First-principles data

| Formula | Space group | Case | Functional | Result |
|---|---|---|---|---|
| Ti<sub>2</sub>RuZn | P4/mmm, no. 123 | - | AM05 | energy of formation -0.5 eV/atom |
| SnSSe | I4<sub>1</sub>md, no. 109 | +1.5% uniaxial deformation along [110], cell otherwise fixed | DFT (PBEsol) | energy relative to the unstrained cell 1.021 meV/atom; uniaxial stress, positive in tension 0.875 GPa |
| RbLaSnBr<sub>6</sub> | P312, no. 149 | - | HSE03 | calculated band gap 4.1 eV |
| In<sub>2</sub>CF<sub>2</sub> | P-3m1, no. 164 | - | TM | volume 13 Å³/atom |
| Hf3ZrO8 | P1 | - | vdW-DF | calculated band gap 3.9 eV |
| MoCl3 | R-3c | - | mTASK | largest spin moment on one atom 2.630 μB |
| NaAuF<sub>4</sub> | I4/mcm, no. 140 | - | SevenNet-l3i5 (machine-learned potential) | energy of formation -1.8 eV/atom |
| In<sub>2</sub>Al<sub>2</sub>PAs<sub>3</sub> | P-4m2, no. 115 | - | BEEF-vdW | energy of formation -0.3 eV/atom |
| GeIBr<sub>2</sub> | C2/m, no. 12 | under 2 GPa pressure | HSE06+D3 | longest distance from I to its first shell of neighbours 2.475 Å; change in volume -19.94 % |
| ScBN<sub>2</sub> | R3m, no. 160 | - | DFT (PBEsol) | energy of formation -0.8 eV/atom |
| K5AuO2Te | P4/mmm | - | r²SCAN+D3(BJ) | calculated band gap 1.6 eV |
| Hf<sub>2</sub>InN | R-3m, no. 166 | - | r2SCAN meta-GGA | energy of formation -1.1 eV/atom |